Computed values

Within r2SCAN+rVV10 on rescaled r2SCAN geometries, H migration by the interstitial mechanism in TiC (Fm-3m) (remark: not checked against measurements) is found to have a migration barrier for 3D diffusion without ZPE correction of 0.56 eV and a ZPE-corrected 3D migration barrier (ZPE from r2SCAN) of 0.35 eV.
Within RPBE on rescaled r2SCAN geometries, hydrogen hopping between interstitial positions in VN (P-6m2, No. 187) (remark: not checked against measurements) is found to have a migration barrier for 3D diffusion without ZPE correction of 1.65 eV and a ZPE-corrected 3D migration barrier (ZPE from r2SCAN) of 1.67 eV.
Hydrogen hopping between interstitial positions in TaN (P-62m, No. 189) was studied in r2SCAN+rVV10 on rescaled r2SCAN geometries (remark: not checked against measurements), where its migration barrier for 3D diffusion without ZPE correction equals 3.11 eV and its ZPE-corrected 3D migration barrier (ZPE from r2SCAN) equals 3.16 eV.
Within r2SCAN+rVV10 on rescaled r2SCAN geometries, hydrogen hopping between interstitial positions in Nb (Im-3m, No. 229) (remark: the same calculation in r2SCAN missed its lab check on activation energies) is found to have a migration barrier for 3D diffusion without ZPE correction of 0.15 eV and a ZPE-corrected 3D migration barrier (ZPE from r2SCAN) of 0.11 eV.
Within r2SCAN, sulfur hopping between interstitial positions in TiN (Fm-3m, No. 225) (in its equilibrium configuration S kicks out a host N atom and occupies its site) (remark: not checked against measurements; the small cell strains the interstitial, raising its energy; the small cell strains the saddle, raising its energy) is found to have a migration barrier for 3D diffusion without ZPE correction of 2.95 eV and a ZPE-corrected migration barrier for 3D diffusion of 2.94 eV.
Within r2SCAN+rVV10 on rescaled r2SCAN geometries, boron hopping between interstitial positions in Ti (P6₃/mmc, No. 194) (remark: the same calculation in r2SCAN missed its lab check on diffusivities) is found to have a migration barrier for 3D diffusion without ZPE correction of 1.43 eV and a ZPE-corrected 3D migration barrier (ZPE from r2SCAN) of 1.39 eV.
Within PBEsol on rescaled r2SCAN geometries, hydrogen hopping between interstitial positions in Mo (Im-3m, No. 229) (remark: the same calculation in r2SCAN missed its lab check on activation energies) is found to have a migration barrier for 3D diffusion without ZPE correction of 0.16 eV and a ZPE-corrected 3D migration barrier (ZPE from r2SCAN) of 0.11 eV.
Within r2SCAN on rescaled RPBE geometries, carbon hopping between interstitial positions in Ni (Fm-3m, No. 225) (FM spin configuration) (remark: the same calculation in RPBE missed its lab check on diffusivities; this functional tends to overestimate metals' moments) is found to have a migration barrier for 3D diffusion without ZPE correction of 1.69 eV and an energy barrier to diffusion in 3D with zero-point vibrational energy from RPBE of 1.66 eV.
Phosphorus hopping between interstitial positions in Al₃Sc (Pm-3m, No. 221) was studied in r2SCAN (remark: not checked against measurements), where its migration barrier for 3D diffusion without ZPE correction equals 1.87 eV and its ZPE-corrected migration barrier for 3D diffusion equals 1.87 eV.
Within r2SCAN+rVV10 on rescaled r2SCAN geometries, hydrogen hopping between interstitial positions in HfC (Fm-3m, No. 225) (remark: not checked against measurements) is found to have a migration barrier for 3D diffusion without ZPE correction of 0.69 eV and a ZPE-corrected 3D migration barrier (ZPE from r2SCAN) of 0.53 eV.
Within r2SCAN, helium hopping between interstitial positions in Ir (Fm-3m, No. 225) (remark: not checked against measurements) is found to have a migration barrier for 3D diffusion without ZPE correction of 0.17 eV and a ZPE-corrected migration barrier for 3D diffusion of 0.15 eV.
Within RPBE on rescaled r2SCAN geometries, oxygen hopping between interstitial positions in CoAl (Pm-3m, No. 221) (remark: not checked against measurements; run without spin, though r2SCAN would give the crystal moments; the barrier differs much at the rougher settings that chose the path) is found to have a migration barrier for 3D diffusion without ZPE correction of 0.26 eV and a ZPE-corrected 3D migration barrier (ZPE from r2SCAN) of 0.26 eV.